Compound & Space group & System & Method & Remark & Result \\
\hline
manganese iron hydride Mn$_5$Fe$_2$H$_{13}$ & R3m & - & r2SCAN meta-GGA & - & density 4.48 g/cc; E$_{hull}$ (compound itself excluded from the hull) 56 meV atom⁻¹; E$_{coh}$ 2.84 eV/atom; N(E$_F$) 0.13 per eV per atom \\
ErMg2Hg3 & P-3m1 & - & DFT-LDA & 4f moments left out & net spin moment 0.0 μB per atom \\
Cs$_4$Fe$_3$AuAl$_3$H$_{18}$ & P2/m & (010)-oriented surface, alternative slab cut, spin polarization off & r²SCAN+rVV10 & - & surface energy γ 0.2 J/m2 \\
strontium tellurite & C2/m & temperature: 300 & Boltzmann equation in r²SCAN & - & mean fractional phonon linewidth ⟨Γ/ω⟩ at T = 300 K from r²SCAN 4.1 %; wave-like tunneling fraction of the lattice thermal conductivity at 300 K calculated with r2SCAN 38 % \\
barium technetium oxide BaTcO$_3$ & Pm$\bar{3}$m & - & HSE06 hybrid DFT & - & V/N 13 A^3/atom \\
Si2BP & I-42d & (001) surface & r2SCAN meta-GGA & may be polar & surface energy γ 1.7 J/m2 \\
La2Sc2Sb3Te & R-3m & - & r2SCAN meta-GGA & - & net spin moment 0.0 μB per atom \\
ordered Sn$_{0.5}$Ge$_{0.5}$Se$_{0.5}$S$_{0.5}$ & Pmc2$_1$ & temperature: 900, bands: hse06, carriers: electrons, doping: 19 & AMSET without the carriers' screening of phonons (r²SCAN's bands fitted to HSE06's, with spin-orbit coupling) & - & AMSET-predicted Seebeck coefficient α at 900 K for 10¹⁹ cm⁻³ electron doping -435 uV/K; peak n-type thermoelectric power factor S²σ at 900 K from AMSET 24.4 μW/(cm K²); AMSET-calculated best-axis power factor (PF) at 900 K, maximized over electron concentration 41.6 μW/(cm K²); AMSET n-type PF_best/PF_worst at 900 K and the optimal doping for the best axis 2.9; peak n-type ZT at 900 K with an assumed lattice thermal conductivity 1.06 \\
tantalum tungsten antimonide Ta$_2$WSb & P4$_2$/mmc & - & r²SCAN+rVV10 & - & incompressibility 226 GPa \\
ordered CdSb$_{0.5}$As$_{0.5}$ & Pca2$_1$ & temperature: 600, bands: hse06, carriers: electrons, doping: 19 & perturbation theory (r²SCAN) & - & high-frequency dielectric constant ε$_∞$ used in the AMSET calculation 19.4 \\
intermetallic Cs$_2$LiBi & P6$_3$/mmc & - & HSE06+D3 & - & calculated minimum direct energy gap 1.01 eV; density 4.96 g/cc; E$_{hull}$ (compound itself excluded from the hull) 92 meV atom⁻¹ \\
titanium vanadium carbide Ti$_2$VC$_3$ & P6$_3$/mmc & (10$\bar{1}$3)-oriented surface & DFT (PBEsol) & - & surface energy γ 2.8 J/m2 \\